First-principles data

According to RPBE ΔSCF on r2SCAN+rVV10 geometries, a surface Ta atom (bonded to 5 N, and to S of the adsorbate; 0.6 Å below the adsorbate-free surface's top heavy atom; one of 2 alike) beside reacted H2S (split into SH (on Ta) and H (on Ta)) on adsorbate-free cubic-phase TaN(100) with structural distortion (coverage 0.65 per nm²) (remark: its lab check passed, but had no case like this; the thin slab distorts; the surface is metastable, as it has a lower form; the slab is probably too thin, so it may be 0.4 eV off; its calibration, in a metal, may not carry over; other products may be lower) has a Ta 4f7/2 core-level binding energy relative to EF (calibrated against one experimental peak) of 23.61 eV.